First-principles data

formula & system & method & remark & result \\
\hline
C_Si substitutional defect near the nitrided SiO2/4H-SiC(11-20) interface & 4H-SiC side of interface 1, 2.3 Å deep, C_3N_1 site & HSE06 hybrid DFT & one site in one model & net magnetic moment (spin only) in charge state +1 1 μ_B; minimum bond length at the C atom (C–N bond), charge state +1 1.369 Å; atomic charge of C in the intrinsic atomic orbital basis, charge state +1 0.29 e; highest Hirshfeld atomic spin density, on C, q = +1 0.55 μ_B \\
interstitial O near the interface of Al2O3 on 4H-SiC(0001) & 0.4 Å into the amorphous Al2O3 from interface 2, the C face, (000-1), of 4H-SiC against Al2O3, bonded to 1 C + 2 Si at charge +2, bonded to 1 Al + 1 C at charge -2 & HSE06 hybrid DFT & one site in one model & net magnetic moment (spin only) in charge state 0 0.00 μ_B; minimum bond length at the O atom (O–C bond), charge state 0 1.453 Å; atomic charge of O in the intrinsic atomic orbital basis, charge state 0 -0.68 e \\
N_3≡Sb configuration, Sb substituting for the dangling-bond Si, near the interface of Si3N4 on the polar Al0.25Ga0.75N faces & Al0.25Ga0.75N(000-1)/a-Si3N4, N face, interface 2, distance 5.1 Å into a-Si3N4 & HSE06 hybrid DFT & one site in one model & net magnetic moment (spin only) in charge state -1 1 μ_B; minimum bond length at the Sb atom (Sb–N bond), charge state -1 2.055 Å; atomic charge of Sb in the intrinsic atomic orbital basis, charge state -1 0.87 e; highest Hirshfeld atomic spin density, on Sb, q = -1 0.56 μ_B \\
near-interface V_O in a HfO2/SiO2/Si(001) heterostructure & 0.1 Å inside a-SiO2, from interface 3, the second interface of SiO2 with HfO2, at a 3-fold Hf-coordinated site & HSE06 hybrid DFT & one site in one model & net magnetic moment (spin only) in charge state 0 0.00 μ_B; closest Hf–Hf distance across the vacancy at charge 0 3.06 Å \\
V_O + H + F complex near the a-Al2O3/a-SiO2 interface & d_int = 0.6 Å (in a-Al2O3, from interface #1) & HSE06 hybrid DFT & one site in one model & net magnetic moment (spin only) in charge state 0 0.00 μ_B \\
O vacancy with 2 Al occupying the place of 2 neighboring Hf in the interfacial region of amorphous HfO2 on amorphous SiO2 & d_int = 1.2 Å (in a-HfO2, from interface #1) & HSE06 hybrid DFT & one site in one model & net magnetic moment (spin only) in charge state -1 1 μ_B; highest Hirshfeld atomic spin density, on Hf, q = -1 0.34 μ_B \\
substitutional In on an Si site near the amorphous SiO2/amorphous InGaZnO4 interface & d = 2.1 Å from interface 1 into a-SiO2, local coordination 4 × O & HSE06 hybrid DFT & one site in one model & net magnetic moment (spin only) in charge state 0 1 μ_B; minimum bond length at the In atom (In–O bond), charge state 0 1.943 Å; atomic charge of In in the intrinsic atomic orbital basis, charge state 0 1.32 e; highest Hirshfeld atomic spin density, on O, q = 0 0.89 μ_B \\